At the r²SCAN+U level, trinickel tellurate (Ni₃TeO₆) in #14 shows a gap slope with pressure of 27.5 meV/GPa, a calculated gap slope with log volume of -4.28 eV, a calculated least direct gap slope with log volume of -4.28 eV, a log moment slope with log volume of 0.04 and a hydrostatic bulk modulus of 156 GPa. At the DFT-r2SCAN level, TiRhSn in Cm shows a gap slope with pressure of 0.6 meV/GPa, a calculated gap slope with log volume of -0.08 eV and a hydrostatic bulk modulus of 136 GPa. At the DFT-r2SCAN level, tetragonal trizinc diphosphide shows a gap slope with pressure of -4.5 meV/GPa, a calculated gap slope with log volume of 0.33 eV, a calculated least direct gap slope with log volume of 0.33 eV and a hydrostatic bulk modulus of 73.7 GPa. At the r²SCAN+rVV10 level, C16H14CdN6S4 in P-1 shows a gap slope with pressure of 63.5 meV/GPa, a calculated gap slope with log volume of -0.96 eV, a calculated least direct gap slope with log volume of -0.58 eV and a hydrostatic bulk modulus of 15.1 GPa. At the DFT-r2SCAN level, TiGeO₄ in #65 shows a gap slope with pressure of 6.9 meV/GPa, a calculated gap slope with log volume of -1.64 eV, a calculated least direct gap slope with log volume of -1.64 eV and a hydrostatic bulk modulus of 236 GPa. At the r²SCAN+U level, NiNdB₅O₁₀ in #14 (remark: 4f levels left out; 4f moments left out) shows a gap slope with pressure of 14.4 meV/GPa, a calculated gap slope with log volume of -2.36 eV, a calculated least direct gap slope with log volume of -3.52 eV, a log moment slope with log volume of -0.02 and a hydrostatic bulk modulus of 163 GPa. According to r²SCAN+rVV10, PbKPS₄ in #62 has a gap slope with pressure of -62.9 meV/GPa, a calculated gap slope with log volume of 1.47 eV, a calculated least direct gap slope with log volume of 1.43 eV and a hydrostatic bulk modulus of 23.3 GPa. At the DFT-r2SCAN level, La₄BaSi₃O₁₃ in #173 shows a gap slope with pressure of 43.4 meV/GPa, a calculated gap slope with log volume of -5.26 eV, a calculated least direct gap slope with log volume of -5.26 eV and a hydrostatic bulk modulus of 121 GPa. At the DFT-r2SCAN level, AlSc₂YS₆ in #146 shows a gap slope with pressure of -10.1 meV/GPa, a calculated gap slope with log volume of 0.89 eV, a calculated least direct gap slope with log volume of -0.34 eV and a hydrostatic bulk modulus of 87.7 GPa. At the DFT-r2SCAN level, Al₂Ca₃P₄ in #15 shows a gap slope with pressure of -39.0 meV/GPa, a calculated gap slope with log volume of 2.39 eV, a calculated least direct gap slope with log volume of 2.39 eV and a hydrostatic bulk modulus of 61.3 GPa. According to DFT-r2SCAN, Cd₂MgS₃ in #36 has a gap slope with pressure of 55.2 meV/GPa, a calculated gap slope with log volume of -3.32 eV, a calculated least direct gap slope with log volume of -3.32 eV and a hydrostatic bulk modulus of 60.1 GPa. According to r²SCAN+rVV10, C8H10Mn3N8O10 in P21/c has a gap slope with pressure of -118 meV/GPa, a calculated gap slope with log volume of 2.64 eV, a calculated least direct gap slope with log volume of 2.62 eV, a log moment slope with log volume of 0.01 and a hydrostatic bulk modulus of 22.4 GPa. According to DFT-r2SCAN, ScCuF₅ in #15 has a gap slope with pressure of -10.7 meV/GPa, a calculated gap slope with log volume of 0.94 eV, a calculated least direct gap slope with log volume of 0.88 eV, a log moment slope with log volume of 0.04 and a hydrostatic bulk modulus of 88.2 GPa. At the r²SCAN+rVV10 level, chromium tritelluride (CrTe₃) in #14 shows a gap slope with pressure of -140 meV/GPa, a calculated gap slope with log volume of 3.46 eV, a calculated least direct gap slope with log volume of 3.06 eV, a log moment slope with log volume of 0.32 and a hydrostatic bulk modulus of 24.6 GPa. According to r²SCAN+rVV10, Y₄Te₃Se₄ in #12 has a gap slope with pressure of -64.4 meV/GPa, a calculated gap slope with log volume of 3.27 eV, a calculated least direct gap slope with log volume of 3.48 eV and a hydrostatic bulk modulus of 50.8 GPa. At the r²SCAN+rVV10 level, BaYAuTeSe2 in Cmcm shows a gap slope with pressure of 4.9 meV/GPa, a calculated gap slope with log volume of -0.21 eV, a calculated least direct gap slope with log volume of -0.65 eV and a hydrostatic bulk modulus of 42.8 GPa. At the DFT-r2SCAN level, half-Heusler yttrium platinum antimonide shows a gap slope with pressure of 73.2 meV/GPa, a calculated gap slope with log volume of -7.87 eV, a calculated least direct gap slope with log volume of -7.87 eV and a hydrostatic bulk modulus of 108 GPa. According to r²SCAN+rVV10, BaAgInTe3 in P21/m has a gap slope with pressure of -5.6 meV/GPa, a calculated gap slope with log volume of 0.19 eV and a hydrostatic bulk modulus of 33.7 GPa. At the DFT-r2SCAN level, K₂ZnSbS₄H in #2 shows a gap slope with pressure of -34.6 meV/GPa, a calculated gap slope with log volume of 0.75 eV, a calculated least direct gap slope with log volume of 0.47 eV and a hydrostatic bulk modulus of 21.7 GPa. At the r²SCAN+U level, HfTaMoO6 in P-31c shows a gap slope with pressure of -12.7 meV/GPa, a calculated gap slope with log volume of 2.22 eV, a calculated least direct gap slope with log volume of 1.92 eV, a log moment slope with log volume of 0.21 and a hydrostatic bulk modulus of 176 GPa. At the r²SCAN+U level, MoV₂TaO₆ in #146 shows a gap slope with pressure of -8.6 meV/GPa, a calculated gap slope with log volume of 1.57 eV, a calculated least direct gap slope with log volume of 1.46 eV, a log moment slope with log volume of 0.49 and a hydrostatic bulk modulus of 183 GPa. According to r²SCAN+rVV10, Bi₂MgSrBa in #36 has a gap slope with pressure of -129 meV/GPa, a calculated gap slope with log volume of 3.67 eV and a hydrostatic bulk modulus of 28.6 GPa. According to r²SCAN+rVV10, TiInBa₂Se₅ in #36 has a gap slope with pressure of -5.7 meV/GPa, a calculated gap slope with log volume of 0.24 eV, a calculated least direct gap slope with log volume of 0.52 eV, a log moment slope with log volume of 0.20 and a hydrostatic bulk modulus of 42.3 GPa. At the r²SCAN+rVV10 level, HfTe₄Cl₆ in #2 shows a gap slope with pressure of -217 meV/GPa, a calculated gap slope with log volume of 3.59 eV, a calculated least direct gap slope with log volume of 3.59 eV and a hydrostatic bulk modulus of 16.5 GPa. According to r²SCAN+rVV10, molybdenum(VI) nitride trichloride (MoNCl₃) in #2 has a gap slope with pressure of -67.4 meV/GPa, a calculated gap slope with log volume of 0.92 eV, a calculated least direct gap slope with log volume of 0.99 eV and a hydrostatic bulk modulus of 13.7 GPa. According to r²SCAN+rVV10, InScMgTe₃ in #63 has a gap slope with pressure of -107 meV/GPa, a calculated gap slope with log volume of 2.99 eV, a calculated least direct gap slope with log volume of 2.02 eV and a hydrostatic bulk modulus of 28.0 GPa. According to r²SCAN+U, CrNdTeO₆ in #163 (remark: 4f levels left out; 4f moments left out) has a gap slope with pressure of 18.9 meV/GPa, a calculated gap slope with log volume of -2.85 eV, a calculated least direct gap slope with log volume of -2.93 eV, a log moment slope with log volume of 0.13 and a hydrostatic bulk modulus of 151 GPa. According to r²SCAN+U+rVV10, WSe6ICl6 in P-1 has a gap slope with pressure of -121 meV/GPa, a calculated gap slope with log volume of 1.99 eV, a calculated least direct gap slope with log volume of 2.11 eV, a log moment slope with log volume of -0.17 and a hydrostatic bulk modulus of 16.5 GPa. According to r²SCAN+U, Ta₂MnCa₂O₈ in #15 has a gap slope with pressure of -48.5 meV/GPa, a calculated gap slope with log volume of 5.47 eV, a calculated least direct gap slope with log volume of 5.54 eV, a log moment slope with log volume of 0.12 and a hydrostatic bulk modulus of 113 GPa. At the DFT-r2SCAN level, Ti₂ZnLa₂O₈ in #115 shows a gap slope with pressure of 22.4 meV/GPa, a calculated gap slope with log volume of -3.29 eV, a calculated least direct gap slope with log volume of -2.66 eV and a hydrostatic bulk modulus of 147 GPa. According to r²SCAN+rVV10, AlCd₂AgSe₄ in #121 has a gap slope with pressure of 45.6 meV/GPa, a calculated gap slope with log volume of -2.62 eV, a calculated least direct gap slope with log volume of -2.62 eV and a hydrostatic bulk modulus of 57.4 GPa. According to DFT-r2SCAN, CaBiGaO5 in C2/c has a gap slope with pressure of 65.7 meV/GPa, a calculated gap slope with log volume of -5.89 eV, a calculated least direct gap slope with log volume of -5.89 eV and a hydrostatic bulk modulus of 89.7 GPa.